Simulation summary

When the (121) face of CuC5N2H5I [P-1] (terminated by H over I, from the bulk band edges) is calculated with r²SCAN+rVV10, the E_vac − E_CBM is 4.31 eV. When the (10-11) face of Sr4SnO6 [R-3c] (terminated by Sr over O, from the bulk band edges) is calculated with HSE06 hybrid DFT, the E_vac − E_CBM is 0.72 eV. We ran HSE06 hybrid DFT on the (10-11) face of nowackiite (Cu6Zn3As4S12) (terminated by Zn over As (out of AsS), S (out of ZnS) and AsS, from the bulk band edges) and found that its E_vac − E_CBM is 3.39 eV. When the (110) surface of NiTi2O5 [Cmcm] (ending in 2 O over O, from the bulk band edges) is calculated with HSE06 hybrid DFT, the E_vac − E_CBM is 3.77 eV. When the (010) face of RbH2PO3 [P21/c] (terminated by half a layer of H over O (out of H2O), RbO, P, O, 2 H (out of H2O), O, half a layer of H and RbO, from the bulk band edges) is calculated with HSE06 hybrid DFT, the E_vac − E_CBM is -0.95 eV. We ran HSE06 hybrid DFT on the (110) surface of MgHg3Se4 [I-42m] (ending in Hg2Se2 over MgHgSe2, from the bulk band edges) and found that its E_vac − E_CBM is 5.37 eV. When the (001) surface of BaCrF4 [I4/mcm] (ending in half a plane of Cr over 2 F, from the bulk band edges) is calculated with r²SCAN+U, the E_vac − E_CBM is 2.47 eV. When the (110) face of CdIn2GeAs4 [I-42m] (terminated by As over 2 In, from the bulk band edges) is calculated with HSE06 hybrid DFT, the E_vac − E_CBM is 4.66 eV. We ran HSE06 hybrid DFT on the (10-11) face of Ba3(AsO4)2 [R-3m] (terminated by half a layer of Ba over Ba and O, from the bulk band edges) and found that its E_vac − E_CBM is -0.68 eV. When the (111) surface of Ba2AlSbO6 [Fm-3m] (ending in half a plane of Al over BaO3, from the bulk band edges) is calculated with r2SCAN meta-GGA, the E_vac − E_CBM is 2.18 eV. We ran HSE06 hybrid DFT on the (100) surface of rock-salt SrS [Fm-3m] (ending in SrS over SrS, from the bulk band edges) and found that its E_vac − E_CBM is 1.73 eV. We ran r2SCAN meta-GGA on the (001) face of chalcopyrite ZnSnN2 [I-42d] (terminated by Sn (out of ZnSn) over 2 N, from the bulk band edges) and found that its E_vac − E_CBM is 4.89 eV. When the (001) face of Ca2InRhO6 [P21/c] (terminated by O over Ca2O, from the bulk band edges) is calculated with HSE06 hybrid DFT, the E_vac − E_CBM is 3.66 eV. We ran r²SCAN+rVV10 on the (10-10) face of TbAl3Cl12 [P3112] (terminated by 2 Cl over 2 Al, 4 Cl, 2 Cl, Tb (out of TbCl2) and 4 Cl, from the bulk band edges) (remark: 4f levels left out) and found that its E_vac − E_CBM is 4.21 eV. We ran r2SCAN meta-GGA on the (112) face of α-MgSO4 (terminated by O over O and O, from the bulk band edges) and found that its E_vac − E_CBM is 1.99 eV. When the (11-20) face of Bi3Mn2Sb3O14 [R-3m] (terminated by half a layer of Bi2Sb2 over 2 O, from the bulk band edges) is calculated with r²SCAN+U, the E_vac − E_CBM is 2.89 eV. When the (010) surface of Sr2VO(PO4)2 [Cc] (ending in 2 O over Sr and P, from the bulk band edges) is calculated with r²SCAN+U, the E_vac − E_CBM is 4.25 eV. We ran r²SCAN+rVV10 on the (102) face of Zn3BeTe4 [I-42m] (terminated by Te over Zn3BeTe2, from the bulk band edges) and found that its E_vac − E_CBM is 3.10 eV. We ran HSE06 hybrid DFT on the (100) face of BiGaAl2O6 [C2/c] (terminated by AlO2 over O, from the bulk band edges) and found that its E_vac − E_CBM is 3.46 eV. We ran HSE06 hybrid DFT on the (010) surface of Ba3CaSb2O9 [C2/c] (ending in Ba2O2 (out of Ba2Sb2O2) over 2 O, 2 Sb (out of Ba2Sb2O2) and 4 O, from the bulk band edges) and found that its E_vac − E_CBM is 0.39 eV. We ran r2SCAN meta-GGA on the (100) face of Si2(CN2)N2 [Aea2] (terminated by N over Si, from the bulk band edges) and found that its E_vac − E_CBM is 2.15 eV. We ran HSE06 hybrid DFT on the (01-18) face of CuPt-ordered InGaP2 (terminated by P over InGaP, from the bulk band edges) and found that its E_vac − E_CBM is 4.11 eV. We ran HSE06 hybrid DFT on the (010) surface of K2GeAs2 [Ibam] (ending in K over As, from the bulk band edges) and found that its E_vac − E_CBM is 1.67 eV. We ran r2SCAN meta-GGA on the (011) face of CaSe2O5 [Pbca] (terminated by half a layer of O over half a layer of O and Se, from the bulk band edges) and found that its E_vac − E_CBM is 2.57 eV.